{"formula": "Rb3KN4F2", "sg": "Cm", "xc": "r2SCAN", "mean distance from K to its 8 nearest neighbours [Å]": 2.868, "mean distance from Rb to its 8 nearest neighbours [Å]": 2.963}